Formula & Space group & Case & Theory & Remark & Result \\
\hline
PtV3Zr2 & P6_3/mmc & neutral vanadium vacancy, 36-atom supercell & BEEF-vdW & - & electronic density of states near the Fermi level (within about 0.4 eV) 1.111 states/eV per atom \\
Al3Au2HfPtZr2 & Amm2 & Ag substituting for Au, 12.5% Ag doping & HSE06 hybrid DFT & - & electronic density of states near the Fermi level (within about 0.4 eV) 0.294 states/eV per atom \\
Ga3NiRh2Zr3 & P-62m & (10-10) facet, film thickness 6.2 Å & BEEF-vdW & - & electronic density of states near the Fermi level (within about 0.2 eV) 0.945 states/eV per atom \\
AuCuIn2Te4 & I-4 & Pt substituting for Au, substitution level 1/5 & BEEF-vdW & doubtful: it includes the strain energy of another functional's geometry & substitutional energy 0.45 eV \\
Mn2RuSn & F-43m & - & DFT-LDA & doubtful: it includes the strain energy of another functional's geometry & heat of formation 0.12 eV per atom \\
S2TeTl2 & Cmc2_1 & - & r2SCAN+rVV10 & - & calculated minimum vertical band gap 0.716 eV \\
Cu2NbZn3 & P4/mmm & - & HSE06 hybrid DFT & - & electronic density of states near the Fermi level (within about 0.2 eV) 0.300 states/eV per atom \\
F6PdTa & - & Cl substituting for F (site 1 of 2) in a sheet, substitution level 1/24 & r2SCAN meta-GGA & - & electron work function 6.11 eV \\
Al2CuTi & R-3m & - & EAM (force field) & - & G_VRH 31.38 GPa; Hill Young's modulus EH 84.01 GPa; C11 141.5 GPa; C12 71.72 GPa; C13 54.11 GPa; C33 138.9 GPa \\
Mg5Sb & Cmmm & Sn substituting for Mg (site 2 of 3), substitution level 1/30 & HSE06 hybrid DFT & doubtful: it includes the strain energy of another functional's geometry & substitutional energy -0.15 eV \\
CsOS2V2 & P4/mmm & Fe substituting for vanadium, substitution level 1/8 & r2SCAN+rVV10 & - & electronic density of states near the Fermi level (within about 0.4 eV) 0.300 states/eV per atom; spin polarization ratio near the Fermi energy -28.42 %; total magnetization of the cell 1.007 μB; highest spin moment of any atom 3.293 μB \\
CrPtPd6 & P4/mmm & Ag substituting for Pt, 1 in 4 & rev-vdW-DF2 & doubtful & total magnetization of the cell 8.796 μB \\
Fe3Ni4Pt & I4/mmm & neutral Pt vacancy, relative to the pure elements, supercell of 32 atoms & r2SCAN+rVV10 & doubtful: it includes the strain energy of another functional's geometry & E_f 2.97 eV \\
GaSF & - & neutral Ga vacancy in a sheet, 48-atom cell & HSE12s & - & calculated largest spacing between adjacent energy levels near the Fermi level 1.974 eV; calculated E_LUMO − E_HOMO 1.974 eV; total magnetization of the cell 3 μB; highest spin moment of any atom 0.586 μB \\
Ag2SeSiTe2 & Cmc2_1 & (010) facet, film thickness 7.4 Å & HSE06 hybrid DFT & - & ionisation energy 5.71 eV \\
Mg2Rh3Si & Cmmm & neutral Si antisite on the Mg site (next to 2 Mg, 8 Rh and 4 Si), relative to the pure elements, supercell of 36 atoms & r2SCAN+SOC & doubtful: it includes the strain energy of another functional's geometry & E_f -0.75 eV \\